| crystal | symmetry | case | method | average volume per atom [Å³/atom] |
|---|---|---|---|---|
| Y3Au2In | P4/mmm | +1% biaxial strain in the (100) plane | WC | 23.4 |